Computed values

Crystal; Space group; Functional; Range-separation parameter of the model dielectric function [Å⁻¹]
strontium oxide (SrO2); Pnma; a fit to the RPA's screening (on r2SCAN's bands); 1.41
lithium silver bromide (LiAgBr2); P-4m2; a fit to the RPA's screening (on r2SCAN's bands); 1.19
ordered Na0.5Li0.5AsSe2; Pc; a fit to the RPA's screening (on r2SCAN's bands); 1.16
Cs2ZnGeS4; C2; a fit to the RPA's screening (on r2SCAN's bands); 1.21
half-Heusler ZnLiN; -; a fit to the RPA's screening (on r2SCAN's bands); 1.36
Cs3LiAg2Te3; P3m1; a fit to the RPA's screening (on r2SCAN's bands); 1.10
LiAl(TeO3)2; P3m1; a fit to the RPA's screening (on r2SCAN's bands); 1.36
zincblende AlAs; F-43m; a fit to the RPA's screening (on r2SCAN's bands); 1.17
InSiHS; Pmn21; a fit to the RPA's screening (on r2SCAN's bands); 1.17
Ga4As3SCl; Pmn21; a fit to the RPA's screening (on r2SCAN's bands); 1.18
BeCN2; I-4m2; a fit to the RPA's screening (on r2SCAN's bands); 1.41
RbICl2; R-3m; a fit to the RPA's screening (on r2SCAN's bands); 1.23
Cs4BaI6; I4/mmm; a fit to the RPA's screening (on r2SCAN's bands); 1.16
Tl3InCl4; R-3m; a fit to the RPA's screening (on r2SCAN's bands); 1.21
Zr2HS3Br3; Cm; a fit to the RPA's screening (on r2SCAN's bands); 1.22
MgKHF2; P4/mmm; a fit to the RPA's screening (on r2SCAN's bands); 1.41
RbIBr2; Pnma; a fit to the RPA's screening (on r2SCAN's bands); 1.16
cesium silver cadmium sulfide (CsAgCdS2); Cmme; a fit to the RPA's screening (on r2SCAN's bands); 1.24
ordered Sr0.5Ca0.5As; P-62m; a fit to the RPA's screening (on r2SCAN's bands); 1.18
chalcopyrite CaGeN2; -; a fit to the RPA's screening (on r2SCAN's bands); 1.40
Cs2TeSeS; Cc; a fit to the RPA's screening (on r2SCAN's bands); 1.14
wurtzite ZnO; P63mc; a fit to the RPA's screening (on r2SCAN's bands); 1.38
Tl2ICl; P4/mmm; a fit to the RPA's screening (on r2SCAN's bands); 1.19
SiCH2Br2; Ama2; a fit to the RPA's screening (on r2SCAN's bands); 1.22